Computed values

According to HSE06 hybrid DFT, an O vacancy near the interface of amorphous HfO2 on amorphous Al2O3 (3.0 Å into the amorphous Al2O3 from interface 1, at a site bonded to 3 Al) (remark: one site in one model) has a total spin moment in charge state 0 of 0.00 Bohr magnetons and a minimum Al–Al distance across the vacancy (q = 0) of 2.90 Å. According to HSE06 hybrid DFT, an O vacancy near the interface of monoclinic ZrO2(001) on amorphous SiO2 (4.6 Å into the amorphous SiO2 from interface 2, at a site bonded to 2 Si) (remark: one site in one model) has a total spin moment in charge state 0 of 0.00 Bohr magnetons and a minimum Si–Si distance across the vacancy (q = 0) of 2.45 Å. At the HSE06 hybrid DFT level, Au_Si associated with H near the HfO2/SiO2/Si0.75Ge0.25(001) interface, Si0.75Ge0.25 strained to Si (3.0 Å into the Si0.75Ge0.25 from interface 1, its upper (001) face against SiO2) (remark: one site in one model) shows a total spin moment in charge state -2 of 0.00 Bohr magnetons. At the HSE06 hybrid DFT level, an N vacancy near the interface of Al2SiO5 on GaN(0001) (1.5 Å into the GaN from interface 1, the Ga face, (0001), of GaN against Al2SiO5, at a site bonded to 4 Ga) (remark: one site in one model; the defect moves or rebonds away from this site) shows a total spin moment in charge state +1 of 0.00 Bohr magnetons and a minimum Ga–Ga distance across the vacancy (q = +1) of 3.17 Å.